Calculated properties

| Crystal | Symmetry | Case | Theory | Bond length r(H–S) in the defect centre [Å] |
|---|---|---|---|---|
| 2H-MoS2 | P6_3/mmc, hexagonal | selenium-hydrogen pair (Se_S–H_i), 2H phase, experimental lattice constants, charge state +1, C_3v symmetry | HSE06 | 1.361 |